Simulation summary

Within optB88-vdW, Si8GeCSn6 (space group Cm) (remark: doubtful: it includes the strain energy of another functional's geometry) is found to have an energy of mixing from Si4GeSn3 and Si4CSn3 in the P3m1 structure of -3.614 meV/atom.